At the MACE-MPA-0 (machine-learned potential) level, YTiZr6Cu4 in I4mm (remark: without LO-TO splitting) shows an ω$_{max}$(Γ) of 183 1/cm. According to MACE-MPA-0 (machine-learned potential), tetragonal HfRh$_4$Cu$_2$Si in P4/mmm (remark: without LO-TO splitting) has an ω$_{max}$(Γ) of 287 1/cm. According to r2SCAN+D3(BJ), SbO2IF8 in P21/c (remark: without LO-TO splitting) has an ω$_{max}$(Γ) of 843 1/cm. At the SevenNet-l3i5 (machine-learned potential) level, Mn4Fe2PbGa in P-4m2 (remark: not the ground state; doubtful: it relaxed to a cell whose proportions differ from the given one's by over 8%; without LO-TO splitting) shows an ω$_{max}$(Γ) of 267 1/cm. According to PBEsol, tetragonal LiZrPt$_2$ in P4/mmm (remark: without LO-TO splitting) has an ω$_{max}$(Γ) of 495 1/cm. At the PET-OMat-S (machine-learned potential) level, LaSrZn2Sn2 in P-3m1 (remark: without LO-TO splitting) shows an ω$_{max}$(Γ) of 187 1/cm. According to PET-OMAD-S (machine-learned potential), rhombohedral ordered InAs$_{0.4}$Sb$_{0.6}$ in R$\bar{3}$m (remark: without LO-TO splitting) has an ω$_{max}$(Γ) of 123 1/cm. At the rVV10 level, triclinic C$_6$H$_6$AlIO$_2$ in P$\bar{1}$ (remark: without LO-TO splitting) shows an ω$_{max}$(Γ) of 3247 1/cm. At the PBEsol level, YTeS in Cm (remark: without LO-TO splitting) shows an ω$_{max}$(Γ) of 290 1/cm. At the PBEsol level, an isolated sheet of GeSeTe (both in-plane lattice constants changed by +1%) (remark: without LO-TO splitting) shows an ω$_{max}$(Γ) of 244 1/cm. At the r2SCAN level, rhombohedral CdH$_{12}$TeO$_9$ in R3 (remark: without LO-TO splitting) shows an ω$_{max}$(Γ) of 3421 1/cm. At the PET-OMat-S (machine-learned potential) level, trigonal TaWCo$_4$ in P$\bar{3}$m1 (remark: without LO-TO splitting) shows an ω$_{max}$(Γ) of 378 1/cm.